Simulation summary

Within DFT-LDA, Cd-doped wurtzite ZnS with Cd on 16.7% of cation sites (0 GPa, Zn$_{40}$Cd$_{8}$S$_{48}$ quasirandom supercell, single configuration, one polar domain) (remark: not checked against measurements) is found to have an elastic constant C11 of 127 GPa, an elastic constant C12 of 64 GPa, an elastic constant C13 of 52 GPa, an elastic constant C33 of 150 GPa and an elastic constant C44 of 27 GPa.
wurtzite-type GaN with beryllium substituted on 25% and zirconium on 25% of the cation sites (0 GPa, Ga$_{24}$Be$_{12}$Zr$_{12}$N$_{48}$ quasirandom supercell, single configuration, one polar domain) was studied in DFT-LDA (remark: not checked against measurements), where its elastic constant C11 equals 267 GPa, its elastic constant C12 equals 140 GPa, its elastic constant C13 equals 123 GPa, its elastic constant C33 equals 263 GPa and its elastic constant C44 equals 83 GPa.
Within r²SCAN+rVV10, wurtzite-type Al$_{0.67}$Sc$_{0.33}$N containing 8.33 at.% substitutional arsenic on an anion basis (0 GPa, Al$_{32}$Sc$_{16}$N$_{44}$As$_{4}$ quasirandom supercell, single configuration, one polar domain) (remark: not checked against measurements) is found to have an elastic constant C11 of 285 GPa, an elastic constant C12 of 140 GPa, an elastic constant C13 of 110 GPa, an elastic constant C33 of 249 GPa and an elastic constant C44 of 86 GPa.
Within r2SCAN meta-GGA, polar orthorhombic (Pca21) Hf$_{0.5}$Zr$_{0.5}$O$_{2}$ with Ba on 3.12% of the cation sites and Ta on 6.25% of the cation sites (zero stress, single Zr$_{15}$Hf$_{14}$Ta$_{2}$BaO$_{64}$ SQS, single domain, axis 1 ∥ long axis, axis 3 ∥ P (fluorite reference)) (remark: not checked against measurements) is found to have an elastic constant C11 of 332 GPa, an elastic constant C22 of 377 GPa, an elastic constant C33 of 361 GPa, an elastic constant C23 of 126 GPa, an elastic constant C13 of 96 GPa and an elastic constant C12 of 131 GPa.
wurtzite-type GaN with beryllium substituted on 16.7% and germanium on 16.7% of the cation sites (0 GPa, Ga$_{32}$Be$_{8}$Ge$_{8}$N$_{48}$ quasirandom supercell, single configuration, one polar domain) was studied in DFT (PBEsol) (remark: not checked against measurements), where its elastic constant C11 equals 347 GPa, its elastic constant C12 equals 119 GPa, its elastic constant C13 equals 88 GPa, its elastic constant C33 equals 383 GPa and its elastic constant C44 equals 96 GPa.
Hf$_{0.25}$Zr$_{0.75}$O$_{2}$ (polar orthorhombic Pca2₁) doped with Gd on 6.25% of the cation sublattice and charge-balanced by vacancies on 1.56% of O sites (zero stress, single Zr$_{23}$Hf$_{7}$Gd$_{2}$O$_{63}$ SQS, single domain, axis 1 ∥ long axis, axis 3 ∥ P (fluorite reference)) was studied in r2SCAN meta-GGA (remark: not checked against measurements), where its elastic constant C11 equals 342 GPa, its elastic constant C22 equals 372 GPa, its elastic constant C33 equals 370 GPa, its elastic constant C23 equals 123 GPa, its elastic constant C13 equals 105 GPa and its elastic constant C12 equals 135 GPa.
Within r²SCAN+rVV10, wurtzite GaN with Lu on 33.3% of the cation sites ((0001) film at +2% biaxial strain, one quasi-random Ga32Lu16N48 cell, single domain) (remark: not checked against measurements) is found to have an elastic constant C11 of 244 GPa, an elastic constant C12 of 120 GPa, an elastic constant C13 of 114 GPa, an elastic constant C33 of 198 GPa and an elastic constant C44 of 81 GPa.
Within DFT-LDA, HfO$_{2}$ (polar orthorhombic Pca2₁) doped with Y on 12.5% of the cation sublattice and charge-balanced by vacancies on 3.12% of O sites (single-domain (001) epitaxial film at +2% in-plane biaxial strain, single Hf$_{28}$Y$_{4}$O$_{62}$ SQS, 1 ∥ long axis, 3 ∥ polarization defined relative to the fluorite phase) (remark: not checked against measurements) is found to have an elastic constant C11 of 309 GPa, an elastic constant C22 of 361 GPa, an elastic constant C33 of 354 GPa, an elastic constant C23 of 119 GPa, an elastic constant C13 of 108 GPa and an elastic constant C12 of 109 GPa.